DFT results

Formula	Symmetry	Functional	Volume [A^3/atom]
cubic Cd6Ga2N	Fm-3m	r²SCAN	19.8